First-principles data

VMnFeSi (vanadium manganese iron silicide) (F-43m) by DFT-PBE => bulk modulus 255 GPa